| compound | space group | system | method | enthalpy of formation [eV atom⁻¹] |
|---|---|---|---|---|
| triclinic Ti$_{7}$MgLu$_{15}$SbO$_{40}$ | P1, #1 | - | r²SCANh | -3.53 |
| rhombohedral MnCaO$_{2}$ | R$\bar{3}$m, #166 | - | DFT (r2SCAN) | -2.52 |
| tetragonal Bi$_{2}$ZnHf$_{2}$ | I4/mmm, #139 | - | r²SCAN+rVV10 | -0.14 |
| rhombohedral RuAl$_{3}$O$_{6}$ | R$\bar{3}$c, #167 | - | DFT (r2SCAN) | -2.67 |
| hexagonal AsF$_{5}$ | P6$_{3}$/mmc, #194 | - | rev-vdW-DF2 | -2.08 |
| monoclinic HfC$_{2}$O$_{6}$ | P2$_{1}$/c, #14 | - | DFT (r2SCAN) | -2.17 |
| monoclinic Sc$_{8}$Rb$_{3}$S$_{12}$ | P2/m, #10 | no spin | r²SCAN+rVV10 | -2.10 |
| monoclinic Bi$_{3}$AuPd | P2$_{1}$/m, #11 | - | r²SCAN+rVV10 | -0.09 |
| orthorhombic NbCuS$_{3}$ | Pnma, #62 | - | DFT (r2SCAN) | -0.90 |
| KAlTaO3F3 | I212121 | - | DFT (r2SCAN) | -3.35 |
| tetragonal Ni$_{4}$UAs$_{2}$ | P4$_{2}$/mnm, #136 | no spin | DFT (r2SCAN) | -0.41 |
| tetragonal Al$_{3}$Ni$_{2}$Co$_{3}$ | P4/mmm, #123 | - | DFT (r2SCAN) | -0.44 |